{"compound": "NbPt2SSe5", "space_group": "P3m1", "method": "rev-vdW-DF2", "formation energy per atom [eV per atom]": -0.5}
{"compound": "Ti₂BAs", "space_group": "Cmcm, No. 63", "method": "r²SCAN", "cell volume per atom [Å3/atom]": 14}